Calculations on a tantalum substitutional on carbon (Ta_C) in 4H-SiC (4H polytype, quasi-cubic (k) C site, charge +2, 1 unpaired electron, Ta relaxed off the site) with hybrid DFT (HSE06) (remark: from a small supercell, whose images affect the defect strongly) yield a distance from Ta to Si (the 4th nearest Si among the neighbors of Ta and of its starting site) of 2.64 Å and a stretching force constant between Ta and Si (the 4th nearest Si among the neighbors of Ta and of its starting site) of 5.9 eV/Å².